Calculated properties

* dissociative attachment of a free electron to SeOBr (gas phase, products SeBr⁻ and O): B2GP-PLYP-D3(BJ)//ωB97X-D3(BJ) (remark: not checked against measurements) thermochemical threshold energy at 0 K 1.39 eV
* alpha-Al2O3 (R-3c), Ag on Al's site, in its lowest form at each charge: DD-r2SCAN (remark: the supercell may bias an open shell's anisotropy; not checked against measurements) slope of the formation energy with tensile biaxial strain in the (001) plane (charge -1, Fermi level at the valence band top) -429 meV/%, slope of the formation energy with tensile strain under uniaxial stress along [100] (charge -1, Fermi level at the valence band top, minimum over orientations) -182 meV/%, slope of the formation energy with tensile strain under uniaxial stress along [100] (charge -1, Fermi level at the valence band top, maximum over orientations) -124 meV/%
* aqueous ligand substitution [FeF₂(H₂O)₄] + F⁻ → [FeF₃(H₂O)₃]⁻ + H₂O: PBE0-D3(BJ)/SMD//B3LYP-D4 with 12 explicit outer waters (remark: the same calculation in ωB97M-V/SMD missed its lab check; the method's mean absolute error on like measurements is 2.2 log units) log10 of the binding constant at 25 °C -1.4
* the gas-phase reaction [InH2(NH2)]2 → 2 InH2(NH2): r2SCAN-D4//PBE0-D3(BJ) (remark: not checked against measurements) dissociation enthalpy at 298 K 209.4 kJ/mol
* amorphous In-Ga-Zn-O (In:Ga:Zn = 4:2:3), O atom (bonded to 2 In and 1 Ga; 3.63 Å from the defect) at an O vacancy (charge 0; the missing O was bonded to 2 In and 2 Zn; nearest metals In at 1.7 Å, In at 2.2 Å, Zn at 2.2 Å, Zn at 2.6 Å and In at 3.4 Å): LAK on r2SCAN geometries (remark: such values missed their lab check; a learned potential made the glass) quadrupole coupling C_Q of ¹⁷O -3.44 MHz
* surface reaction CH₂CCHCC(ads) → CHCCHCC(ads) + H(ads) on ScSi(010) with mixed Sc/Si termination (c < a < b): rev-vdW-DF2 C-H distance in the transition state (breaking bond) 1.74 Å, magnitude of the transition state's imaginary frequency (rigid slab) 904 cm-1, net Bader charge on the adsorbate in the transition state -2.48 e, zero-point correction to the forward barrier -0.19 eV
* the reaction AlH3(N(CH3)3)* → AlH2(N(CH3)3)* + H* on Al/Sc-terminated Al3Sc(111) precovered with 6.9 Cl per nm², 1.16 nm² cell: r2SCAN+rVV10//rev-vdW-DF2 (remark: the same calculation in rev-vdW-DF2 missed its lab check on clean surfaces' barriers; an adsorbed state may be short-lived; it may split as it lands) activation barrier from the adsorbed reactant 0.29 eV
* α-quartz SiO2 (P3221), Mg on Si's site, net spin 0 μB at charge 0 and 1 μB at charge -1: HSE (remark: it has rearranged away from the named sites) mass-weighted displacement ΔQ between the charge states (0/-1) 13.57 amu^½ Å, largest displacement of an atom between the charge states (0/-1) 1.48 Å
* Br/Si(100), coverage 5.1 Br nm⁻², adsorbed on the clean p(2×2) buckled-dimer reconstruction, removal of one surface atom as SiBr(g), 1.18 nm² cell: rev-vdW-DF2//r2SCAN+rVV10 (remark: not checked against measurements; an upper bound) removal energy (at the easiest site found, with any ligands taken from the surface) 5.61 eV
* unsupported (100) slab of rutile GeO₂ (space group P42/mnm) containing 2 cation layers, bare: r2SCAN+rVV10 (remark: not checked against measurements; the film left that phase as it relaxed, and what it became depends on the search) effective coordination number in cation layer 1 (counted from the surface, mean of both faces) 4.0
* hydroxylated monoclinic ZrO₂(1̄11) with 4.5 bridging OH nm⁻², (dimethylamino)trimethylsilane adsorbed, 1.33 nm² cell, gas at 10 Pa: transition-state theory on ωB97M-V//r2SCAN+rVV10 (remark: not checked against measurements; includes a rearrangement of the surface) log10 of the equilibrium fractional coverage by the intact molecule, ignoring reactions (250 °C) -4.2
* EtCOOH adsorbed on bare NiSi(010), in the setting Pnma, whose b is the shortest axis, coverage 0.89 per nm², reacted: split into C3H5O (on Ni and Si) and OH (on Si), 1 C-O bond opened: r2SCAN+rVV10 (remark: not checked against measurements; the thin slab distorts; the surface is metastable, as it has a lower form; other products may be lower) reactive adsorption energy from the gas (negative if exothermic) -2.87 eV
* reaction Co(Me-amd)2(g) + 2/3 Si3H8(g) → CoSi2(s) + 2 CH3NC(CH3)NCH2(g) + 11/3 H2(g), Me-amd: N,N'-dimethylacetamidinate: RPBE//rev-vdW-DF2 (remark: this method missed its lab check, putting depositions too far uphill) electronic reaction energy -0.07 eV, reaction free energy with each gas at 1 bar (200 °C) -2.58 eV, reaction free energy with each gas at 1 bar (300 °C) -3.01 eV, reaction free energy with each gas at 1 bar (400 °C) -3.45 eV
* amorphous InGaZnO₄ quenched at 3 K/ps, Ga atom (bonded to 4 O; 2.67 Å from the defect) at an O vacancy (charge +2; the missing O was bonded to 1 In, 1 Ga and 2 Zn; nearest metals Zn at 2.2 Å, In at 2.5 Å, Ga at 2.7 Å, Zn at 3.0 Å and In at 3.5 Å): HSE06 on r2SCAN geometries (remark: such values missed their lab check; a learned potential made the glass; includes a lasting rearrangement of the glass) quadrupole coupling C_Q of ⁷¹Ga -27.5 MHz
* Hf₀.₂₅Zr₀.₇₅O₂, polar orthorhombic Pca21 structure, O sublattice 4.69% vacant with no charge compensation, stress-free, one quasi-random Zr24Hf8O61 cell, single domain, axis 1 the long one and 3 along the polarization as counted from fluorite: GGA-PBEsol (remark: not checked against measurements) piezoelectric constant d33 -5.3 pm/V, piezoelectric constant d31 -1.0 pm/V, piezoelectric constant d32 -2.4 pm/V, piezoelectric constant d15 -2.5 pm/V, piezoelectric constant d24 8.8 pm/V, piezoelectric constant d33,f of a clamped film (along c) -6.55 pm/V
* amorphous In-Ga-Zn-O (In:Ga:Zn = 4:1:1), O atom (bonded to 1 In, 2 Ga and 1 Zn at 1.92 to 2.27 Å), defect-free, quenched sample 4: HSE06 on r2SCAN geometries (remark: such values missed their lab check; a learned potential made the glass; the sign means little, as η is near 1) quadrupole coupling C_Q of ¹⁷O 2.83 MHz